LAK on r2SCAN geometries predicts that an H on metal at an O vacancy holding two H (charge 0) in Ga₂O₃ in the amorphous phase (remark: such values missed their lab check, which had only other elements; a learned potential made the glass) has an avg. absolute ²H QCC (C_Q, 8 sites) of 0.081 MHz, a lower end of the range of ²H C_Q magnitudes at 8 sites of 0.052 MHz, a maximum magnitude of the ²H quadrupolar coupling constant C_Q over 8 sites of 0.109 MHz and a 1σ dispersion in the magnitude of C_Q (e²qQ/h) for ²H over 8 sites of 0.019 MHz. LAK on r2SCAN geometries predicts that an H on metal at interstitial H (charge -1) in a-InGaZnO (In:Ga:Zn = 4:2:3) (remark: such values missed their lab check, which had only other elements; a learned potential made the glass; some sites include a lasting rearrangement of the glass; most sites probably have a lower form) has an avg. absolute ²H QCC (C_Q, 23 sites) of 0.058 MHz, a lower end of the range of ²H C_Q magnitudes at 23 sites of 0.035 MHz, a maximum magnitude of the ²H quadrupolar coupling constant C_Q over 23 sites of 0.076 MHz, a 1σ dispersion in the magnitude of C_Q (e²qQ/h) for ²H over 23 sites of 0.012 MHz, a size of the quadrupole coupling C_Q of ²H (mean over the 8 sites where it's bonded to 2 In) of 0.060 MHz and a size of the quadrupole coupling C_Q of ²H (mean over the 5 sites where it's bonded to 1 In and 1 Zn) of 0.066 MHz.